DFT results

Fe8C (I4/mmm)
functional: r2SCAN
magnetic moment: 2.24 μ_B/atom

Na₄HfMo₄O₁₆ (No. 88)
functional: r2SCAN
magnetic moment: 0.00 μ_B/atom

MgZnSn2O6 (R3)
functional: r2SCAN
magnetic moment: 0.00 μ_B/atom

SrNiAl₂Si (No. 107)
functional: r2SCAN
magnetic moment: 0.00 μ_B/atom

KZnScTe₃ (No. 38)
functional: r2SCAN
magnetic moment: 0.00 μ_B/atom

TiTcAs₂ (No. 26)
functional: r2SCAN
magnetic moment: 0.00 μ_B/atom

Sr₂Mg₇As₆ (No. 148)
functional: r2SCAN
magnetic moment: 0.00 μ_B/atom

LiCa₄B₃N₆ (No. 229)
functional: r2SCAN+rVV10
magnetic moment: 0.00 μ_B/atom

BaTiS3 (Cmc21)
functional: r2SCAN+rVV10
magnetic moment: 0.00 μ_B/atom

CuC₆N₄H₈ (No. 43)
functional: r2SCAN
magnetic moment: 0.00 μ_B/atom

YFe2SiC (Cmcm)
functional: r2SCAN
magnetic moment: 0.00 μ_B/atom

PbBeF₄ (No. 82)
functional: r2SCAN+rVV10
magnetic moment: 0.00 μ_B/atom

Cs3Ca2I7 (I4/mmm)
functional: r2SCAN+rVV10
magnetic moment: 0.00 μ_B/atom

Li₃GeSb₃Te₇ (No. 146)
functional: r2SCAN+rVV10
magnetic moment: 0.00 μ_B/atom

α-NbO(PO₄)
functional: r2SCAN
magnetic moment: 0.00 μ_B/atom

Ba₃Ga₂N₄ (No. 52)
functional: r2SCAN
magnetic moment: 0.00 μ_B/atom

SrCa₃Pd (No. 221)
functional: PBEsol
magnetic moment: 0.00 μ_B/atom

LuCl3 (Cmcm)
functional: r2SCAN+rVV10
magnetic moment: 0.00 μ_B/atom

BaPbSn2 (R-3m)
functional: r2SCAN
magnetic moment: 0.00 μ_B/atom

TlSnSbS₃ (No. 9)
functional: r2SCAN
magnetic moment: 0.00 μ_B/atom

NaHfRuH6 (R3)
functional: r2SCAN
magnetic moment: 0.00 μ_B/atom

AlPS4 (P222)
functional: HSE06+D3
magnetic moment: 0.00 μ_B/atom

TlPb6S7 (R-3)
functional: PBEsol
magnetic moment: 0.00 μ_B/atom

Li2SnGeO4 (C2)
functional: r2SCAN
magnetic moment: 0.00 μ_B/atom

PtCuBe4 (F222)
functional: r2SCAN
magnetic moment: 0.00 μ_B/atom

Rb₂O₂ (No. 71)
functional: r2SCAN+rVV10
magnetic moment: 0.00 μ_B/atom

SbTe (No. 225)
functional: r2SCAN
magnetic moment: 0.00 μ_B/atom

scheelite-type CaWO₄
functional: r2SCAN
magnetic moment: 0.00 μ_B/atom

Y3P (Pnma)
functional: r2SCAN
magnetic moment: 0.00 μ_B/atom

Heusler ScPd₂In (No. 225)
functional: r2SCAN
magnetic moment: 0.00 μ_B/atom

RbNbBr₂Cl₄ (No. 2)
functional: PBEsol
magnetic moment: 0.00 μ_B/atom

HgICl (No. 119)
functional: HSE06+D3
magnetic moment: 0.00 μ_B/atom